First-principles data

Within GGA-PBEsol, vacancy-compensated Mg-doped Hf0.5Zr0.5O2 (monoclinic, P21/c) with 3.12% Mg on cation sites and 1.56% vacancies on O sites (coherent with the (001) plane of the polar phase at -3% biaxial strain, in its own most stable orientation, one SQS supercell (Zr16Hf15MgO63)) (remark: not checked against measurements) is found to have a ΔE relative to the polar Pca2_1 film of -41.4 meV per formula unit. Within GGA-PBEsol, tetragonal Hf0.5Zr0.5O2:Ce (P42/nmc, Ce at 6.25% of cations) (coherent with the (001) plane of the polar phase at -2% biaxial strain, in its own most stable orientation, one SQS supercell (Hf15Zr15Ce2O64)) (remark: the same calculation in r2SCAN+rVV10 missed its lab check) is found to have a ΔE relative to the polar Pca2_1 film of 26.8 meV per formula unit. monoclinic ZrO2 (P21/c) (in-plane cell vectors of the polar phase's (001) plane scaled by +1% biaxial strain, own orientation of lowest energy) was studied in RPA@r2SCAN on r2SCAN+rVV10 geometries (remark: not checked against measurements), where its ΔE relative to the polar Pca2_1 film equals -39.3 meV per formula unit. Within HSE06 on r2SCAN+rVV10 geometries, tetragonal ZrO2:Ge (P42/nmc, Ge at 6.25% of cations) (coherent with the (001) plane of the polar phase at 0% biaxial strain, in its own most stable orientation, one SQS supercell (Zr30Ge2O64)) (remark: the same calculation in r2SCAN+rVV10 missed its lab check) is found to have a ΔE relative to the polar Pca2_1 film of -8.3 meV per formula unit.